Calculated properties

aluminum- and tantalum-codoped HfO2, space group Pbcn (No. 60), cation-site fractions 6.25% Al and 6.25% Ta (Hf28Al2Ta2O64 SQS supercell, one configuration, matched to the polar phase's (001) plane at 0% biaxial strain, own lowest-energy orientation) was studied in HSE06 on r²SCAN+rVV10 geometries (remark: not checked against measurements), where its total energy relative to the ferroelectric orthorhombic (Pca2_1) film equals -14.3 meV per formula unit.
polar orthorhombic ZrO2 (space group Pca2_1) with 6.25% of the cations replaced by Al and 6.25% by Ta (Zr28Al2Ta2O64 SQS supercell, one configuration, matched to the polar phase's (001) plane at 0% biaxial strain, own lowest-energy orientation) was studied in r2SCAN (remark: not checked against measurements), where its total energy relative to the ferroelectric orthorhombic (Pca2_1) film equals 0.0 meV per formula unit.
P21/c HfO2 with 6.25% of the cations replaced by Sr, charge-balanced by O vacancies at 3.12% site concentration (Hf30Sr2O62 SQS supercell, one configuration, matched to the polar phase's (001) plane at 0% biaxial strain, own lowest-energy orientation) was studied in HSE06 on r²SCAN+rVV10 geometries (remark: not checked against measurements), where its total energy relative to the ferroelectric orthorhombic (Pca2_1) film equals -16.3 meV per formula unit.
Within r2SCAN, t-phase HfO2 (P42/nmc) with 6.25% Mg (cation-site basis) and 3.12% compensating O vacancies (O-site basis) (Hf30Mg2O62 SQS supercell, one configuration, matched to the polar phase's (111) plane at +2% biaxial strain, own lowest-energy orientation) (remark: the same calculation in r2SCAN+rVV10 missed its lab check; the tetragonal cell is distorted, and is tetragonal only on average) is found to have a total energy relative to the ferroelectric orthorhombic (Pca2_1) film of 3.7 meV per formula unit.
(Y, Ta) co-doped monoclinic HfO2 (P21/c) with 6.25% Y and 6.25% Ta on the cation sites (Hf28Y2Ta2O64 SQS supercell, one configuration, matched to the polar phase's (001) plane at 0% biaxial strain, own lowest-energy orientation) was studied in r2SCAN (remark: not checked against measurements), where its total energy relative to the ferroelectric orthorhombic (Pca2_1) film equals -45.8 meV per formula unit.
P21/c HfO2 with 6.25% of the cations replaced by Ca, charge-balanced by O vacancies at 3.12% site concentration (Hf30Ca2O62 SQS supercell, one configuration, matched to the polar phase's (001) plane at +2% biaxial strain, own lowest-energy orientation) was studied in PBEsol (remark: not checked against measurements), where its total energy relative to the ferroelectric orthorhombic (Pca2_1) film equals -72.6 meV per formula unit.
polar orthorhombic (Pca21) HfO2 with Ba on 6.25% of the cation sites and compensating vacancies on 3.12% of the O sites (Hf30Ba2O62 SQS supercell, one configuration, matched to the polar phase's (001) plane at 0% biaxial strain, own lowest-energy orientation) was studied in LDA (remark: not checked against measurements), where its total energy relative to the ferroelectric orthorhombic (Pca2_1) film equals 0.0 meV per formula unit.
antipolar orthorhombic (Pbca) HfO2 with Gd on 6.25% of the cation sites and compensating vacancies on 1.56% of the O sites (clamped to the polar phase's (001) plane at +1% biaxial strain, in its own lowest orientation, one quasi-random Hf30Gd2O63 cell) was studied in PBEsol (remark: not checked against measurements), where its total energy relative to the ferroelectric orthorhombic (Pca2_1) film equals -14.4 meV per formula unit.
Ba-substituted Pbca Hf0.5Zr0.5O2 (antipolar orthorhombic), Ba/(all cations) = 3.12%, compensating O vacancy site fraction = 1.56% (Zr16Hf15BaO63 SQS supercell, one configuration, matched to the polar phase's (001) plane at -2% biaxial strain, own lowest-energy orientation) was studied in PBEsol (remark: not checked against measurements), where its total energy relative to the ferroelectric orthorhombic (Pca2_1) film equals -42.7 meV per formula unit.
Within r2SCAN, Sr-substituted Pbca Hf0.5Zr0.5O2 (antipolar orthorhombic), Sr/(all cations) = 3.12%, compensating O vacancy site fraction = 1.56% (Zr16Hf15SrO63 SQS supercell, one configuration, matched to the polar phase's (001) plane at -3% biaxial strain, own lowest-energy orientation) (remark: not checked against measurements) is found to have a total energy relative to the ferroelectric orthorhombic (Pca2_1) film of -83.4 meV per formula unit.
antipolar orthorhombic (Pbca) ZrO2 with Ca on 6.25% of the cation sites and compensating vacancies on 3.12% of the O sites (clamped to the polar phase's (001) plane at +2% biaxial strain, in its own lowest orientation, one quasi-random Zr30Ca2O62 cell) was studied in PBEsol (remark: not checked against measurements; the polar phase is strongly distorted), where its total energy relative to the ferroelectric orthorhombic (Pca2_1) film equals -32.6 meV per formula unit.
Be-substituted Pbca ZrO2 (antipolar orthorhombic), Be/(all cations) = 3.12%, compensating O vacancy site fraction = 1.56% (Zr31BeO63 SQS supercell, one configuration, matched to the polar phase's (001) plane at 0% biaxial strain, own lowest-energy orientation) was studied in HSE06 on r²SCAN+rVV10 geometries (remark: not checked against measurements), where its total energy relative to the ferroelectric orthorhombic (Pca2_1) film equals -3.4 meV per formula unit.
Within r²SCAN+rVV10, P21/c Hf0.5Zr0.5O2 with 6.25% of the cations replaced by Lu, charge-balanced by O vacancies at 1.56% site concentration (Hf15Zr15Lu2O63 SQS supercell, one configuration, matched to the polar phase's (001) plane at 0% biaxial strain, own lowest-energy orientation) (remark: not checked against measurements) is found to have a total energy relative to the ferroelectric orthorhombic (Pca2_1) film of -26.0 meV per formula unit.
Within r2SCAN, In-substituted Pbca HfO2 (antipolar orthorhombic), In/(all cations) = 6.25%, compensating O vacancy site fraction = 1.56% (Hf30In2O63 SQS supercell, one configuration, matched to the polar phase's (001) plane at 0% biaxial strain, own lowest-energy orientation) (remark: not checked against measurements) is found to have a total energy relative to the ferroelectric orthorhombic (Pca2_1) film of -11.3 meV per formula unit.
Within LDA, polar orthorhombic (Pca21) Hf0.5Zr0.5O2 with Er on 6.25% of the cation sites and compensating vacancies on 1.56% of the O sites (Hf15Zr15Er2O63 SQS supercell, one configuration, matched to the polar phase's (001) plane at 0% biaxial strain, own lowest-energy orientation) (remark: not checked against measurements) is found to have a total energy relative to the ferroelectric orthorhombic (Pca2_1) film of 0.0 meV per formula unit.
monoclinic (P21/c) Hf0.5Zr0.5O2 with Zn on 3.12% of the cation sites and compensating vacancies on 1.56% of the O sites (clamped to the polar phase's (111) plane at -2% biaxial strain, in its own lowest orientation, one quasi-random Zr16Hf15ZnO63 cell) was studied in HSE06 on r²SCAN+rVV10 geometries (remark: not checked against measurements; the monoclinic phase is strongly distorted), where its total energy relative to the ferroelectric orthorhombic (Pca2_1) film equals -18.0 meV per formula unit.
Within PBEsol, t-phase ZrO2 (P42/nmc) with 6.25% Nd (cation-site basis) and 1.56% compensating O vacancies (O-site basis) (Zr30Nd2O63 SQS supercell, one configuration, matched to the polar phase's (111) plane at -2% biaxial strain, own lowest-energy orientation) (remark: the same calculation in r2SCAN+rVV10 missed its lab check) is found to have a total energy relative to the ferroelectric orthorhombic (Pca2_1) film of -15.2 meV per formula unit.
Within HSE06 on r²SCAN+rVV10 geometries, the P21/c monoclinic phase of HfO2 with Ti dopants occupying 12.5% of cation sites (Hf28Ti4O64 SQS supercell, one configuration, matched to the polar phase's (001) plane at -2% biaxial strain, own lowest-energy orientation) (remark: not checked against measurements) is found to have a total energy relative to the ferroelectric orthorhombic (Pca2_1) film of -65.7 meV per formula unit.
La-doped Pbcn HfO2 (6.25 cat.% La) with compensating O vacancies on 1.56% of O sites (Hf30La2O63 SQS supercell, one configuration, matched to the polar phase's (111) plane at +3% biaxial strain, own lowest-energy orientation) was studied in r²SCAN+rVV10 (remark: not checked against measurements), where its total energy relative to the ferroelectric orthorhombic (Pca2_1) film equals 37.0 meV per formula unit.
Within HSE06 on r²SCAN+rVV10 geometries, t-phase Hf0.5Zr0.5O2 (P42/nmc) with 6.25% Ba (cation-site basis) and 3.12% compensating O vacancies (O-site basis) (Hf15Zr15Ba2O62 SQS supercell, one configuration, matched to the polar phase's (001) plane at -2% biaxial strain, own lowest-energy orientation) (remark: the same calculation in r2SCAN+rVV10 missed its lab check; the tetragonal cell is distorted, and is tetragonal only on average) is found to have a total energy relative to the ferroelectric orthorhombic (Pca2_1) film of -6.0 meV per formula unit.
P21/c HfO2 with 12.5% of the cations replaced by Al, charge-balanced by O vacancies at 3.12% site concentration (Hf28Al4O62 SQS supercell, one configuration, matched to the polar phase's (001) plane at -2% biaxial strain, own lowest-energy orientation) was studied in HSE06 on r²SCAN+rVV10 geometries (remark: not checked against measurements; a more distorted form of the stress-free polar phase is lower), where its total energy relative to the ferroelectric orthorhombic (Pca2_1) film equals -78.5 meV per formula unit.